DFT results

1. PbSb2O6-type CaSb2O6 (P-31m): DD-RSH-CAM with spin-orbit coupling calculated bandgap energy 6.72 eV [experiment: band gap = 3.6 eV (layered structure)]
2. Ga2TeS2 (Cc): DFT-HSE06 calculated smallest valence-to-conduction band separation at the same k-point 1.38 eV
3. Sr₂ZrO₄(001) slab (No. 55): DFT-r2SCAN surface energy 1.11 J/m^2
4. thortveitite-type indium pyrosilicate: r²SCAN+rVV10 elastic shear modulus 69 GPa, Young's modulus E 183 GPa